{"compound": "amorphous InGaZnO4 of low density (5.24 g/cm³)", "system": "Zn atom (bonded to 4 O; 3.16 Å from the defect) at an O vacancy (charge 0; the missing O was bonded to 1 Ga and 2 Zn; nearest metals Ga at 1.4 Å, Zn at 1.6 Å, Zn at 2.4 Å, Zn at 3.2 Å and In at 3.5 Å)", "method": "HSE06 on r²SCAN geometries", "remark": "such values missed their lab check; a learned potential made the glass", "QCC C_Q for Zn-67 [MHz]": 38.5}